DFT results

DFT-HSE06 predicts that substitutional Bi on the S site (Bi_S) in ordered Mg0.25Zn0.75S (space group #215) (1 in 16) (remark: doubtful: it includes the strain energy of another functional's geometry) has an energy of substitution of 3.98 eV.

DFT-HSE06 predicts that substitutional Ag on the Zn site (Ag_Zn) in Ga5 Zn3 (space group #166) (1 in 12) (remark: doubtful: it includes the strain energy of another functional's geometry) has an energy of substitution of -0.07 eV.

MACE-MPA-0 (machine-learned potential) gives substitutional In on the Pb site (In_Pb) (site 1 of 3) in O12 Pb3 Sr1 Ti4 (space group #38) (1 in 6) (remark: doubtful: it relaxed to a cell whose proportions differ from the given one's by over 8%) an energy of substitution of 0.96 eV.

DFT-r2SCAN predicts that substitutional Mo on the vanadium site (Mo_V) (12-fold site) in Sb4 V5 (space group #87) (1 in 15) has an energy of substitution of 0.05 eV.

DFT-HSE06 gives substitutional P on the Te site (P_Te) (site 3 of 4) in Mg1 S3 Te4 Zn6 (space group #8) (1 in 12) (remark: doubtful: it includes the strain energy of another functional's geometry) an energy of substitution of 1.64 eV.

DFT-r2SCAN predicts that substitutional Co on the Ru site (Co_Ru) in L21 NbRu2Al (1 in 16) has an energy of substitution of 1.28 eV.

DFT-PBEsol gives substitutional Zn on the Cu site (Zn_Cu) in Cu1 P1 Se1 (space group #62) (1 in 8) an energy of substitution of -0.34 eV.

DFT-HSE06 gives substitutional Zn on the Al site (Zn_Al) (next to 2 Ir and 6 Rh) in Al6 Ir1 Rh5 (space group #12) (1 in 18) an energy of substitution of 0.92 eV.

MACE-MPA-0 (machine-learned potential) gives Ag substituting for Nb in wolframite-type ScNbO4 (space group P2/c) (1 in 4) an energy of substitution of 12.00 eV.

SevenNet-l3i5 (machine-learned potential) gives Cu substituting for Co in Co2Al3 (space group I4/mmm) (1 in 10) an energy of substitution of 1.08 eV.

rVV10 gives substitutional Se on the P site (Se_P) in Mg1 Ni1 P1 (space group #194) (1 in 8) (remark: doubtful: it includes the strain energy of another functional's geometry) an energy of substitution of 0.23 eV.

DFT-r2SCAN gives substitutional Fe on the Rh site (Fe_Rh) (11-fold site) in Nb1 Rh5 Si1 (space group #123) (1 in 20) an energy of substitution of 0.80 eV.

DFT-r2SCAN predicts that substitutional Ag on the Ta site (Ag_Ta) in β-ditantalum nitride (1 in 18) has an energy of substitution of 3.37 eV.

optB88-vdW predicts that substitutional Li on the Te site (Li_Te) (site 3 of 5) in Ga7 Te10 (space group #155) (1 in 20) (remark: doubtful: it includes the strain energy of another functional's geometry) has an energy of substitution of -0.09 eV.

optB88-vdW predicts that substitutional Bi on the Mg site (Bi_Mg) in magnesium aluminum oxide spinel (1 in 8) (remark: doubtful: it includes the strain energy of another functional's geometry) has an energy of substitution of 8.99 eV.

PET-OMat-S (machine-learned potential) predicts that substitutional Ni on the Rh site (Ni_Rh) in a sheet of Al1 Cl6 Rh1 (1 in 4) has an energy of substitution of 0.48 eV.

N12 predicts that substitutional Se on the Ag site (Se_Ag) (5-fold site) in Ag6 O8 S1 Si1 (space group #141) (1 in 12) (remark: doubtful: it includes the strain energy of another functional's geometry) has an energy of substitution of 0.46 eV.

DFT-PBEsol predicts that In substituting for Y in YSi2 (space group P6/mmm) (1 in 8) has an energy of substitution of 3.56 eV.

WC gives In substituting for Al in CaMgPt2Al2 (space group P-3m1) (1 in 12) (remark: doubtful: it includes the strain energy of another functional's geometry) an energy of substitution of 0.42 eV.

DFT-r2SCAN predicts that substitutional Si on the As site (Si_As) (site 1 of 4) in ordered Ga0.875Al0.125As (space group #35) (1 in 16) (remark: doubtful) has an energy of substitution of 1.54 eV.

rev-vdW-DF2 predicts that substitutional P on the O site (P_O) (next to 2 Ca, 1 La and 1 Nb) in Ca2 La1 Nb1 O6 (space group #146) (1 in 18) (remark: doubtful: it includes the strain energy of another functional's geometry) has an energy of substitution of 6.57 eV.

r2SCAN+SOC predicts that Hf substituting for Ca in Ba2CaMg3 (space group P4/mmm) (1 in 4) has an energy of substitution of 1.43 eV.

DFT-PBEsol predicts that substitutional Si on the P site (Si_P) in As1 Cd1 Ge1 P1 (space group #9) (1 in 8) has an energy of substitution of 1.25 eV.

SevenNet-l3i5 (machine-learned potential) predicts that substitutional Pt on the Ir site (Pt_Ir) (6-fold site) in Ir3 Ni5 Si8 (space group #8) (1 in 6) has an energy of substitution of -0.03 eV.